Calculated properties

RuCuAl₄ (No. 129), (001) in-plane biaxial strain of -2%
functional: PW91
density of states within about 0.4 eV of the Fermi level: 0.432 states/eV per atom
mean in-plane stress, positive in tension: -2.377 GPa

Si6CGe5 (P3m1), +1.6% biaxial strain in the (0001) plane
functional: PBE
density of states within about 0.4 eV of the Fermi level: 0.081 states/eV per atom
energy relative to the unstrained cell: 5.571 meV/atom
mean in-plane stress, positive in tension: 2.786 GPa

Ta₄NbCr₃C₄ (No. 6)
functional: LDA
density of states within about 0.4 eV of the Fermi level: 0.569 states/eV per atom

BiPd (No. 14)
functional: revPBE
density of states within about 0.4 eV of the Fermi level: 0.458 states/eV per atom

NbWTa₂S₃Te₃Se₂ (No. 156)
functional: RPBE
density of states within about 0.4 eV of the Fermi level: 0.615 states/eV per atom

CaLaAuSi₃ (No. 38), cell parameters taken from BaLaAuSi₃
functional: PBEsol
remark: doubtful
density of states within about 0.4 eV of the Fermi level: 0.421 states/eV per atom

ordered Hf₀.₅Ti₀.₅RuO₄ (No. 10), under uniaxial strain of +2.4% in the [100] direction
functional: PBE
remark: doubtful: the average over energy may be far from the value at the Fermi level itself, and can even change the other way
density of states within about 0.4 eV of the Fermi level: 0.665 states/eV per atom

gallium antimonide (GaSb) (No. 205)
functional: PBEsol
density of states within about 0.4 eV of the Fermi level: 0.181 states/eV per atom

ordered NbSe₁.₅Te₀.₅ (No. 164), P3̄m1 site ordering, fraction of unlike pairs = 5%
functional: PBE
remark: doubtful
density of states within about 0.4 eV of the Fermi level: 0.745 states/eV per atom

Sn2WMoSe8 (Imm2), +2.4% uniaxial strain along [001], other dimensions held
functional: SCAN
density of states within about 0.4 eV of the Fermi level: 0.189 states/eV per atom

Cu3Au-type MnPt₃, magnetic moments reversed on every other (111) plane
functional: PBE
density of states within about 0.4 eV of the Fermi level: 0.984 states/eV per atom
largest spin moment on one atom: 3.691 μB
measured: MnPt3 (Cu3Au type, Pm-3m): ordered moment = 3.64 μB (for Mn, ordered state)

Nb₆WC₂N₅ (No. 156), (0001) in-plane biaxial strain of +1.5%
functional: PBEsol
density of states within about 0.4 eV of the Fermi level: 0.306 states/eV per atom
energy relative to the unstrained cell: 10.48 meV/atom
mean in-plane stress, positive in tension: 10.43 GPa